Computed values

Q: What does DFT (LDA) give for Cd3STe5Zn3 [Cm] ((001) biaxial strain, ε = -1%)?
A: The electron effective mass is 0.08 electron masses.

Task: estimate the DFT-PBEsol result for CdS5Zn4 [R3m].
Answer: electron effective mass 0.16 electron masses

Q: What does PBE+D3(BJ) give for cubic CsPbBr3 [Pm-3m] (at 2 GPa)?
A: The electron effective mass is 0.17 electron masses.

Task: estimate the DFT-r2SCAN result for Al2LaO6Y [I-42m] (-1.5% [001] uniaxial strain).
Answer: electron effective mass 0.63 electron masses

Task: estimate the DFT-PBEsol result for silver tantalate [R-3c].
Answer: electron effective mass 0.45 electron masses

Q: What does DFT-r2SCAN give for Cd4HgSe5 [I-4m2]?
A: The electron effective mass is 0.06 electron masses.

Q: What does LAK give for CdI2-type hafnium disulfide (shear strain of +1.12% between the [1-100] and [0001] directions) (remark: doubtful)?
A: The electron effective mass is 0.61 electron masses.

Task: estimate the DFT-r2SCAN result for SnGe7SSe7 [Pm] (+1.5% uniaxial strain along [001]) (remark: doubtful).
Answer: electron effective mass 0.32 electron masses

Task: estimate the BLYP result for SnSi3O8 [Immm].
Answer: electron effective mass 0.33 electron masses

Q: What does DFT-PBE give for BaHf2O6Sn [P4/mmm] (under 5 GPa)?
A: The electron effective mass is 0.85 electron masses.

Task: estimate the DFT (LDA) result for O3Pb2Sn [P21/m] (remark: doubtful: the gap is so narrow that the bands may be inverted).
Answer: electron effective mass 0.27 electron masses

Task: estimate the DFT (LDA) result for F4SnSr [P4/nmm].
Answer: electron effective mass 0.67 electron masses

Q: What does DFT-PBE give for HgS5Zn4 [R3m] (shear strain of +1.2% between the [0001] and [11-20] directions) (remark: doubtful)?
A: The electron effective mass is 0.14 electron masses.

Q: What does DFT-PBEsol give for beta-Mg3As2 [P-3m1] (+1% biaxial strain in the (10-10) plane) (remark: doubtful: the k-points may have missed a band edge, or a crossing of bands)?
A: The electron effective mass is 0.26 electron masses.

Experimentally, unstrained BaO (phase not stated) has an electron mass of 0.86 m_e (500 to 700 K, polaron, Hall mobility).
Q: What does rev-vdW-DF2 give for barium oxide [P4/nmm] (with the lattice vectors of PbO)?
A: The electron effective mass is 0.34 electron masses.

Task: estimate the PBE+U result for BrClH4NiO2 [Cm] (remark: doubtful).
Answer: electron effective mass 2.22 electron masses